Computed values

## Cmcm InPO4(011) on Fm-3m RbI(100)
r²SCAN+rVV10 with HSE06 band edges results
valence band offset ΔE_v (positive if lower in RbI): -1.49 eV
conduction band offset ΔE_c (positive if lower in RbI): -1.57 eV

## TiN (001)/orthorhombic perovskite-structured NaTaO3 (120) interface
r²SCAN+rVV10 with HSE06 band edges results
Schottky barrier height for electrons: -0.27 eV

## W5Si3 (110) on Si (111)
r²SCAN+rVV10 with HSE06 band edges results
remark: this method failed a lab check: a barrier's change between two metals on one substrate
Schottky barrier height for electrons: 0.45 eV
Schottky barrier height for holes: 0.67 eV

## P6/mmm TaB2(0001) on Cm AlGa3N4(010) [wurtzite (11-20)]
r²SCAN+rVV10 results
shortest distance across the interface: 2.11 angstrom
interfacial dipole energy: 1.08 eV

## Y2SiO5 (10-1)/hexagonal CuI (10-10) interface
r²SCAN+rVV10 results
interfacial work of separation: 0.49 J m⁻²
shortest distance across the interface: 1.97 angstrom
interfacial dipole energy: -0.71 eV

## rhombohedral MoS2 (0001)/LaFeO3 (110) heterojunction
r²SCAN+rVV10 with HSE06 band edges results
valence band offset ΔE_v (positive if lower in LaFeO3): 0.43 eV
conduction band offset ΔE_c (positive if lower in LaFeO3): -1.82 eV

## MgAl2O4 (100)/cubic GeTe (100) heterojunction
r²SCAN+rVV10 with HSE06 band edges results
valence band offset ΔE_v (positive if lower in GeTe): -4.69 eV
conduction band offset ΔE_c (positive if lower in GeTe): 2.29 eV

## MgF2 (110)/cubic CdS (110) heterojunction
r²SCAN+rVV10 with HSE06 band edges results
valence band offset ΔE_v (positive if lower in CdS): -4.84 eV
conduction band offset ΔE_c (positive if lower in CdS): 2.69 eV

## bilayer with arsenene on top of MgAl2Se4
r²SCAN+rVV10 with HSE06 band edges results
conduction band offset ΔE_c (positive if lower in MgAl2Se4): -0.303 eV

## In0.25Ga0.75As on GaAs(001) with Cu incorporated interstitially at the interface, 1.56×10¹⁴ atoms/cm²
r2SCAN results
segregation energy E_seg from the GaAs interior: -0.13 eV
segregation energy E_seg from the In0.25Ga0.75As interior: 0.11 eV
energy change on moving the impurity from the interior of GaAs to the interior of In0.25Ga0.75As: -0.24 eV

## interface between ScSn2 and Si (110)
r²SCAN with HSE06 band edges results
remark: this method failed its lab check
Schottky barrier height for electrons: 0.43 eV
Schottky barrier height for holes: 0.69 eV

## PtSi (100)/Cu2ZnSiS4 (010) interface
r²SCAN+rVV10 results
shortest distance across the interface: 2.22 angstrom
interfacial dipole energy: 0.15 eV

## In (101)/Si-terminated A15-structured Mo3Si (110) interface
r²SCAN+rVV10 results
interfacial work of separation: 1.58 J m⁻²
metal–substrate work of adhesion W_a (not exceeding 2σ_metal): 1.03 J m⁻²
contact angle: 0 deg
interface spacing: 2.10 angstrom

## YF3 (010)/TiN (100) interface
r²SCAN+rVV10 results
remark: an idealized interface; this method failed its lab check
inverse interface capacitance 1/C_i (ions relaxed): -0.7 m²/F
static EOT adder with relaxed ions: -0.2 angstrom

## interface between Lu5Si3 and InAs (110)
r²SCAN with HSE06 band edges results
remark: this method failed its lab check
Schottky barrier height for electrons: -0.58 eV
Schottky barrier height for holes: 0.83 eV

## interface between Ag and AlN (0001)
r²SCAN with HSE06 band edges results
remark: this method failed its lab check
Schottky barrier height for electrons: 1.89 eV
Schottky barrier height for holes: 3.72 eV